{"formula": "hydroxylated monoclinic HfO2(-111) surface (2.3 terminal OH/nm², 2.3 bridging OH/nm²)", "case": "surface Hf atom (bonded to 6 O, and to Cl of the adsorbate; 1.8 Å below the adsorbate-free surface's top heavy atom; one of 3 alike) beside the adsorbed product of the step O-H* + MoCl5 → O-MoCl4* + HCl, adsorbate coverage of 0.76 per nm²", "xc": "HSE06 ΔSCF on r2SCAN+rVV10 geometries", "remark": "its lab check passed, but had no case like this; its calibration, in a metal, may not carry over; the product may have lower forms; less sure for a transition metal in a compound", "core-level Hf 4f7/2 binding energy (from the vacuum level of the adsorbate-free surface, calibrated to one measured line) [eV]": 21.61}